{"compound": "grain-boundary diffusion of Cu along the Σ11 (113)[1-10] symmetric tilt boundary of fcc Rh", "method": "GGA-PBEsol", "remark": "the same calculation in r2SCAN missed its lab check", "ΔE for moving the solute from its most stable bulk Rh site to the segregation site (negative = downhill) [eV]": -0.15}